{"compound": "Ag2FCl", "space_group": "P4/mmm", "method": "LDA", "formation energy [eV/atom]": -0.70}
{"compound": "Cr2WAlN4 (chromium tungsten aluminum nitride)", "space_group": "P3m1", "method": "PBE", "remark": "doubtful: it includes the strain energy of another functional's geometry", "formation energy [eV/atom]": -0.50}
{"compound": "YScGa2N4 (yttrium scandium gallium nitride)", "space_group": "R-3m", "method": "rVV10", "remark": "doubtful: it includes the strain energy of another functional's geometry", "formation energy [eV/atom]": -0.89}
{"compound": "Ta2W3CN4", "space_group": "P3m1", "method": "PET-OMat-S (machine-learned potential)", "formation energy [eV/atom]": -0.57}
{"compound": "CsRbSnCl6", "space_group": "F-43m", "method": "LDA", "formation energy [eV/atom]": -1.73}
{"compound": "hafnium indium carbide MAX phase", "space_group": "P63/mmc", "method": "PBEsol", "formation energy [eV/atom]": -0.79}
{"compound": "ScGe2GaSe5", "space_group": "P3m1", "method": "PBEsol", "remark": "doubtful: it includes the strain energy of another functional's geometry", "formation energy [eV/atom]": -0.71}
{"compound": "Ta2WMoSi8 (tantalum tungsten molybdenum silicide)", "space_group": "Cmm2", "method": "PBEsol", "formation energy [eV/atom]": -0.51}
{"compound": "Ba2Sn2Se3Te3", "space_group": "Cm", "method": "LDA", "formation energy [eV/atom]": -0.80}
{"compound": "ScBN2", "space_group": "Cm", "method": "LDA", "formation energy [eV/atom]": -1.33}
{"compound": "CdO", "system": "sheet", "method": "MACE-MPA-0 (machine-learned potential)", "formation energy [eV/atom]": -0.85}
{"compound": "Cs2Cr4O7", "space_group": "Cm", "method": "PBE+U", "formation energy [eV/atom]": -1.94}
{"compound": "Mn3NiAs", "space_group": "P4/mmm", "method": "PBEsol", "remark": "not the ground state", "formation energy [eV/atom]": 0.78}
{"compound": "intermetallic LiNi3Cu3Sn", "space_group": "Amm2", "method": "MS2", "remark": "doubtful: it includes the strain energy of another functional's geometry", "formation energy [eV/atom]": -0.04}
{"compound": "VPt2Si3 (vanadium platinum silicide)", "space_group": "Pmc21", "method": "MACE-MPA-0 (machine-learned potential)", "formation energy [eV/atom]": -0.58}
{"compound": "CdHgS2 (cadmium mercury sulfide)", "space_group": "P-6m2", "method": "LDA", "remark": "doubtful: it includes the strain energy of another functional's geometry", "formation energy [eV/atom]": -0.24}
{"compound": "titanium nitride (TiN)", "space_group": "P63/mmc", "method": "PBE", "formation energy [eV/atom]": -1.47, "expt.": "TiN (cubic, Fm-3m): formation enthalpy -336.4 kJ/mol (298 K)"}
{"compound": "intermetallic RhCo5Al6", "space_group": "P4/mmm", "method": "PBE", "remark": "doubtful: it includes the strain energy of another functional's geometry", "formation energy [eV/atom]": -0.65}
{"compound": "MgAl2ZrO6", "space_group": "P4/mmm", "method": "MACE-MPA-0+D3(BJ) (machine-learned potential)", "formation energy [eV/atom]": -2.88}
{"compound": "HfW2TiO8 (hafnium tungsten titanium oxide)", "space_group": "Pmmm", "method": "r2SCAN", "formation energy [eV/atom]": -2.68}
{"compound": "NaAuRe2O8 (sodium gold rhenium oxide)", "space_group": "I-4", "method": "PBEsol", "formation energy [eV/atom]": -1.42}
{"compound": "intermetallic TiNb", "space_group": "R-3m", "method": "PET-OMAD-S (machine-learned potential)", "formation energy [eV/atom]": 0.17}
{"compound": "In3SbPAs", "space_group": "P3m1", "method": "PBE", "formation energy [eV/atom]": -0.16}
{"compound": "AlBSb2", "space_group": "P-3m1", "method": "PBEsol", "remark": "doubtful: it includes the strain energy of another functional's geometry", "formation energy [eV/atom]": 0.35}
{"compound": "YTiO3", "space_group": "R-3c", "method": "PBE", "remark": "doubtful: it includes the strain energy of another functional's geometry", "formation energy [eV/atom]": -3.14}
{"compound": "intermetallic Mo9PtCoCu", "space_group": "P4mm", "method": "LDA", "remark": "doubtful: it includes the strain energy of another functional's geometry", "formation energy [eV/atom]": 0.09}
{"compound": "MoPtSe4", "space_group": "C2/m", "method": "r2SCAN+rVV10", "formation energy [eV/atom]": -0.33}
{"compound": "HfTa4W2C7", "space_group": "R3m", "method": "PBEsol", "formation energy [eV/atom]": -0.50}
{"compound": "intermetallic W3Mo3Co7", "space_group": "R3m", "method": "PBEsol", "remark": "doubtful: it includes the strain energy of another functional's geometry", "formation energy [eV/atom]": -0.07}
{"compound": "SrAg2As2 (strontium silver arsenide)", "space_group": "P4/nmm", "method": "PBE", "remark": "doubtful: it includes the strain energy of another functional's geometry", "formation energy [eV/atom]": -0.43}
{"compound": "Ta3S4 (tantalum sulfide)", "space_group": "P63/m", "method": "r2SCAN", "remark": "doubtful: it includes the strain energy of another functional's geometry", "formation energy [eV/atom]": -1.17}
{"compound": "Fe4AsP", "space_group": "P4mm", "method": "revPBE", "remark": "doubtful: it includes the strain energy of another functional's geometry", "formation energy [eV/atom]": -0.14}